Simulation summary

formula	case	functional	remark	adsorption energy difference from the bare surface (positive if weaker) [eV]
CH$_2$CH$_2$I adsorbed on Mo(110) with a precoverage of 10.7 CO nm⁻²	slab cell with a surface area of 1.12 nm²	rev-vdW-DF2	this method missed its lab check on clean surfaces; an adsorbed state may be short-lived	1.26
adsorbed CH$_3$CHI on the ruthenium (0001) surface already bearing 1.9 methylcyclopentadienyl groups per square nanometer	slab cell with a surface area of 1.59 nm²	rev-vdW-DF2	this method missed its lab check on clean surfaces; an adsorbed state may be short-lived; the clean surface's cell may differ in width	0.15
Ti(N(CH3)2)2Cl2 adsorbed on Al-terminated γ-TiAl(110) precovered with 3.7 N(CH3)2 per nm²	slab cell with a surface area of 1.37 nm²	r2SCAN+rVV10//rev-vdW-DF2	the same calculation in rev-vdW-DF2 missed its lab check on clean surfaces; the slab's lower magnetic state isn't used; it binds differently on the clean surface	1.87
Al(CH$_3$)$_2$Cl adsorbed on Al-terminated RuAl(100) precovered with 2.5 acac per nm²	1.61 nm² cell, acac: acetylacetonate	optB88-vdW//rev-vdW-DF2	the same calculation in rev-vdW-DF2 missed its lab check on clean surfaces; the clean surface's cell may differ in width; it binds differently on the clean surface	-0.26
Ir(C2H4)2(acac) adsorbed on Ir(111) precovered with 2.5 acac per nm²	1.61 nm² cell, acac: acetylacetonate	r2SCAN+rVV10//rev-vdW-DF2	the same calculation in rev-vdW-DF2 missed its lab check on clean surfaces; it may split as it lands; it binds differently on the clean surface	1.96
Al(CH3CH(CH2)CH3)3 adsorbed on Al/Sc-terminated Al3Sc(111) precovered with 6.9 Br per nm²	slab cell with a surface area of 2.03 nm²	r2SCAN+rVV10//rev-vdW-DF2	the same calculation in rev-vdW-DF2 missed its lab check on clean surfaces; it binds differently on the clean surface	0.77
Si$_3$H$_8$ on Mo$_3$Si(110) with Si termination and an Cl precoverage of 8.9 per nm²	slab cell with a surface area of 1.35 nm²	optB88-vdW//rev-vdW-DF2	the same calculation in rev-vdW-DF2 missed its lab check on clean surfaces; it may split as it lands; it binds differently on the clean surface	1.46
SiH3Cl adsorbed on Ru/Si-terminated CsCl-type RuSi(110) precovered with 3.1 PF3 per nm²	0.97 nm² cell	rev-vdW-DF2	this method missed its lab check on clean surfaces; it may split as it lands; an adsorbed state may be short-lived	0.36
HCOO/Rh(111) with 1.9 acac nm⁻² preadsorbed	1.57 nm² cell, acac: acetylacetonate	optB88-vdW//rev-vdW-DF2	the same calculation in rev-vdW-DF2 missed its lab check on clean surfaces; the clean surface's cell may differ in width	-0.12
TiCl$_4$ adsorbed on the Si-terminated (111) face of C54-type TiSi$_2$ after preadsorption of 5.9 I atoms per nm²	slab cell with a surface area of 1.36 nm²	RPBE//rev-vdW-DF2	the same calculation in rev-vdW-DF2 missed its lab check on clean surfaces; the layer has a lower arrangement that the search missed; it binds differently on the clean surface	-0.21
SiHCl$_3$* on Co/Si-terminated CoSi(100) with 1.9 EtCp/nm²	slab cell with a surface area of 1.56 nm²	rev-vdW-DF2	this method missed its lab check on clean surfaces; it may split as it lands; a pose with a barely broken bond is lower; an adsorbed state may be short-lived; the clean surface's cell may differ in width; it binds differently on the clean surface	0.60
Cu(P(CH3)3)Cp adsorbed on Al-terminated θ-CuAl2(001) precovered with 3.3 (Cp) per nm²	slab cell with a surface area of 1.83 nm²	RPBE//rev-vdW-DF2	the same calculation in rev-vdW-DF2 missed its lab check on clean surfaces; the search may have missed a lower arrangement of the layer; it binds differently on the clean surface	0.96
Ni(dmap)2 adsorbed on Ni/Si-terminated NiSi(111) precovered with 3.9 CH3 per nm²	1.54 nm² cell, dmap: 1-dimethylamino-2-propoxide	RPBE//rev-vdW-DF2	the same calculation in rev-vdW-DF2 missed its lab check on clean surfaces; a bond is so stretched that an adsorbate may be little more than its pieces; an adsorbed state may be short-lived	2.68
SiH4 adsorbed on Si-terminated TaSi2(10-12) precovered with 6.5 I per nm²	1.53 nm² cell	RPBE//rev-vdW-DF2	the same calculation in rev-vdW-DF2 missed its lab check on clean surfaces; the surface itself rearranges; an adsorbed state may be short-lived; the search may have missed a lower arrangement of the layer; the clean surface was searched harder than the layer; it binds differently on the clean surface	0.25
SiHCl$_3$/Cl-covered δ-Ni$_2$Si(100) (b < a < c, Ni-terminated, 5.7 Cl/nm²)	slab cell with a surface area of 1.05 nm²	r2SCAN+rVV10//rev-vdW-DF2	the same calculation in rev-vdW-DF2 missed its lab check on clean surfaces; an adsorbed state may be short-lived; it may split as it lands	0.63